amorphous Al$_{2}$O$_{3}$/amorphous SiO$_{2}$ heterostructure, Al atom (bonded to 4 O at 1.70 to 1.80 Å; 2.3 Å from the defect's centre; at the interface) at interstitial H (charge +1; 1.5 Å into the amorphous SiO2 from the interface) in a stack
functional: DFT-HSE06
remark: one small model of the interface; includes a wider rearrangement of the stack
q_Al (IAO, ground state): 1.41 e